First-principles data

| formula | space group | system | theory | remark | result |
|---|---|---|---|---|---|
| dissociative electron attachment to gas-phase MoCl5(NiPr2) yielding MoCl4(NiPr2)⁻ + Cl | - | - | ωB97M-V//ωB97X-D3(BJ) | not checked against measurements; far from the other functionals; spin-contaminated | thermochemical threshold energy at 0 K -2.59 eV |
| W(C6H6)2(g) + 4 SiH3Cl(g) → WSi2(s) + 2 SiCl2(g) + 6 C2H2(g) + 6 H2(g) | - | - | CCSD(T) with measured sublimation enthalpies and rev-vdW-DF2's formation energy of the solid | - | reaction enthalpy at 298 K 11.69 eV |
| B4 zinc oxide | - | Ag–Li complex (Ag_Zn–Li_i), q = 0, point group Cs | RPBE at r2SCAN's lattice | - | mean distance from Li to 2 O neighbours (for the defect's Li) 1.828 Å |
| cubic yttrium oxide | Ia-3, No. 206 | Zn incorporated on the Y sublattice, charge +1, spin 1, on the Y site with 6 O at a mean 2.28 Å, about C2 symmetry, nucleus: O with 3 Y at 2.26 to 2.36 Å, with the most spin, mean of 2 alike | r2SCAN on HSE06 geometries | a lower, rearranged state exists | quadrupole coupling eQVzz/h of ¹⁷O -13.1 MHz; net spin on the atom (in its Voronoi cell) 0.730 electrons |
| non-crystalline In-Zn oxide of metal composition In:Zn = 1:2 | - | O atom (bonded to 1 In and 3 Zn; 2.34 Å from the defect) at an O vacancy holding one H (charge +1; as H on metal; the missing O was bonded to 5 Zn; nearest metals Zn at 1.9 Å, Zn at 2.0 Å, Zn at 2.1 Å, Zn at 2.4 Å and Zn at 2.5 Å) | r2SCAN meta-GGA | such values missed their lab check; a learned potential made the glass | quadrupole coupling C_Q of ¹⁷O 3.19 MHz; field-gradient asymmetry η 0.84 |
| gaseous AsHBr | - | name: bromohydridoarsenic | binary-encounter-Bethe (BEB) theory on G0W0 levels//ωB97X-D3(BJ) | not checked against measurements | electron energy at the peak of the ionization cross section 56 eV |
| bare C54-TiSi2(001) | - | surface Ti atom (bonded to 8 Si, and to O of the adsorbate; 0.1 Å above the adsorbate-free surface's top heavy atom; one of 2 alike) beside intact adsorbed Si(OEt)4, coverage 0.64 per nm² | r2SCAN on r2SCAN+rVV10 geometries | the thin slab distorts; the surface is metastable, as it has a lower form | Bader charge of Ti (ground state) 1.40 e; Bader charge of Ti (with the core hole, counting its charge) 0.99 e |
| non-crystalline In–Ga–Zn oxide with [In]:[Ga]:[Zn] = 3:2:1 | - | Ga atom (with a share of the trapped electrons; neighbours O at 1.90, 1.94, 1.96 and 2.14 Å; nearest metal In at 2.60 Å; 2.17 Å from the defect) at an O vacancy with one H 2.3 Å away (charge -1; as H on metal; the missing O was bonded to 2 In and 2 Ga; the metals nearest to the vacant site are In at 1.8 Å, Ga at 2.2 Å, In at 2.4 Å, Ga at 2.4 Å and In at 2.8 Å) | LAK on r2SCAN geometries | such values missed their lab check; a learned potential made the glass; metals trap two of the electrons, and in HSE06 such forms are almost never as stable as charge +1; the sign means little, as η is near 1 | quadrupole coupling C_Q of ⁷¹Ga -17.1 MHz; field-gradient asymmetry η 0.89 |
| Zr at the (21-31) twin boundary in hcp Ru | - | substituting on the most compressed Ru site, one solute atom per 0.93 nm² | r2SCAN meta-GGA | this method missed its lab check | segregation energy from a substitutional site in bulk Ru (negative if bound) 0.23 eV |
| non-crystalline In-Zn oxide of metal composition In:Zn = 1:5 | - | O atom (neighbours Zn at 1.92 Å (which has 4 O), Zn at 1.93 Å (4 O), Zn at 1.98 Å (4 O), Zn at 2.11 Å (5 O)), non-defective cell, melt-quench realization 6, spectrum broadened by 1 eV, photon energies calibrated using the experimental ZnO peak | LAK with a full core hole on r2SCAN geometries | not checked against measurements; a learned potential made the glass | peak cross-section of the O K-edge absorption (1st of 3 peaks) 0.86 Mb; peak cross-section of the O K-edge absorption (2nd of 3 peaks) 0.80 Mb; peak cross-section of the O K-edge absorption (3rd of 3 peaks) 0.60 Mb |
| cubic boron arsenide | - | Sc incorporated on the B sublattice, total spin moment of 1 μB in the +1 charge state and 0 μB in the 0 charge state | r2SCAN meta-GGA | it has rearranged away from the named sites; one charge would lose its carrier to a band; from an extrapolated curve; such barriers missed their lab check, and real ones can be far lower | Marcus capture barrier (hole capture at charge 0) 0.12 eV |
| CO2 adsorbed on GaN(0001) with OH on 3/4 of the top Ga atoms and H2O on the remaining 1/4 | - | coverage 0.95 per nm², reacted: CHO3 (with OH from the surface, on Ga) | ωB97M-V//r2SCAN+rVV10 | not checked against measurements; the slab has an unscreened polarization field; the surface is metastable, as it has a lower form; other products may be lower | reactive adsorption energy from the gas (negative if exothermic) -0.46 eV |